First-principles data

tetragonal Sr4AsBiO [I4mm] by GGA-PBEsol → average electron effective mass 0.22 m0
orthorhombic BaCaCdSb2 [Cmc2_1] by r²SCAN → average electron effective mass 0.29 m0
Hg3MoN4 [Pmn21] by optB86b-vdW → average electron effective mass 1.28 m0
KGeO2H [Cmcm] by r²SCAN → average electron effective mass 0.95 m0
hexagonal LiICl2 [P6_3/mmc] by r²SCAN → average electron effective mass 0.55 m0
KYSeS [C2/m] by LDA (remark: doubtful) → average electron effective mass 0.61 m0
monoclinic MgCdV2O7 [C2] by r²SCAN → average electron effective mass 2.53 m0
MgSc2ZrN4 [I-42m] by r²SCAN+D3(BJ)-ATM → average electron effective mass 1.52 m0
AuSbS2 [P-1] by OFR2 (remark: doubtful) → average electron effective mass 0.38 m0
In2Ga2AlAs2Sb3 [Cm] by r²SCAN+rVV10 → average electron effective mass 0.04 m0
orthorhombic CsRbCaFI3 [Imm2] by MS-B86bl → average electron effective mass 0.39 m0
monoclinic SrSnHgO2I2 [Cm] by r²SCAN (remark: doubtful) → average electron effective mass 1.01 m0